Calculated properties

1. one molecule of CH4 on a pristine free-standing double layer of hexagonal SiO2, at the penetration transition state: r2SCAN+rVV10 widening of the pore, nearest-Si in-plane shift away from the guest, averaged 0.04 Å
2. one Cl2 molecule on free-standing monolayer h-BN with a ten-atom, two-ring pore whose 8 edge atoms are each terminated by one H, at the permeation transition state, relaxed defect with two inequivalent sides, one labeled upper: r2SCAN+rVV10 (remark: the molecule can also react with the sheet) widening of the pore, nearest-H in-plane shift away from the guest, averaged 0.13 Å, widening of the pore, nearest-N in-plane shift away from the guest, averaged 0.07 Å
3. isolated Ne atom on suspended monolayer h-BN with one B monovacancy, at the penetration transition state: r2SCAN+rVV10 widening of the pore, nearest-N in-plane shift away from the guest, averaged 0.25 Å